Computed values

HSE predicts that α-Hg2MoO4 (C2/c) has a theoretical direct band gap of 2.56 eV.

HSE predicts that Ba2AlTaO6 (Fm-3m) has a theoretical direct band gap of 5.17 eV.

vdW-DF3-opt2 predicts that CsAsO3 (R-3) has a theoretical direct band gap of 2.85 eV.

HSE gives Cs3ScICl5 (C2/c) a theoretical direct band gap of 4.49 eV.

HSE gives delafossite CuAlO2 (R-3m) a theoretical direct band gap of 3.97 eV.

r²SCAN predicts that Rb4CdO3 (R3c) has a theoretical direct band gap of 1.78 eV.

HSE predicts that BaPTe3 (P21/c) has a theoretical direct band gap of 1.92 eV.

r²SCAN gives ScGeSbO6 (P321) a theoretical direct band gap of 3.88 eV.